{"compound": "InGaSe2", "space_group": "P-6m2", "method": "PBEsol+D3(BJ)-ATM", "enthalpy of formation [eV per atom]": -0.46}